DFT results

r2SCAN+rVV10 run on Al2Pt2Cs [#166] finished: heat of formation = -0.46 eV/atom
r2SCAN+U run on ilmenite-type SnMnO3 [#148] finished: D_calc = 6.08 g/cm³, energy relative to the most stable decomposition products = 1 meV atom⁻¹
r2SCAN run on Sc2RhIn [Fm-3m] finished: shear modulus G = 29 GPa, Young's modulus E = 81 GPa
r2SCAN+rVV10 run on Mn4Fe(OH)10F9·2H2O [#1] finished: D_calc = 2.79 g/cm³, energy relative to the most stable decomposition products = 72 meV atom⁻¹, cohesion energy = 4.02 eV/atom
HSE06 run on CaNdGa3O7 [P21] finished: V/N = 13.7 Å^3/atom
HSE06+D3 run on SnSe [#63] finished: calculated band gap = 0.25 eV; vs experiment: SnSe (α, Pnma): band gap 0.86 eV
r2SCAN run on HfZr2 [P6/mmm], (11-22) surface finished: E_vac − E_F = 3.71 eV
r2SCAN run on AgThAsO [#129] finished: optical dielectric constant calculated with r2SCAN = 13.17
r2SCAN run on Al4Ni4Co3Si14 [#166] finished: D_calc = 4.29 g/cm³, energy relative to the most stable decomposition products = 54 meV atom⁻¹, cohesion energy = 4.84 eV/atom, total density of states (TDOS) at E_F = 0.26 per eV per atom
r2SCAN+rVV10 run on Ra3Ge2Si2Se [#46] finished: incompressibility = 36 GPa
r2SCAN run on Cu15TaNb4S20 [P-42m], (001) surface finished: ionisation energy = 4.80 eV
r2SCAN+rVV10 run on AlTaSi38C40 [#25] finished: heat of formation = -0.29 eV/atom
r2SCAN run on TiAu3 [I4/mmm] finished: net spin moment = 0.00 Bohr magnetons per atom
HSE06 with spin-orbit coupling where it matters, averaged at 300 K, over all directions run on MgCdBe2Te4 [Pc], carriers: holes finished: average effective mass of holes with the HSE06 hybrid functional = 0.56 m_0
r2SCAN+rVV10 run on Cd3Te2Se [Cc] finished: electron DOS mass = 0.09 m_0, hole density-of-states effective mass = 1.17 m_0, minimum energy separation to the next conduction band for states near the CBM = 1.16 eV, lightest principal electron mass = 0.10 m_0, maximum directional electron effective mass = 0.10 m_0, absolute CBM offset between spin channels = 0.00 eV
r2SCAN+rVV10 run on CuLi2Cl4 [#74] (remark: the magnetic order is undecided) finished: max. atomic moment = 0.60 μB, saturation magnetic polarisation J_s = 0.00 T, min(E_non-FM) − E_FM = -2 meV per magnetic atom